Calculations on triclinic Be5La4B11O27F [P1, triclinic] with r2SCAN+rVV10 yield a magnetic moment of 0.00 μB/atom.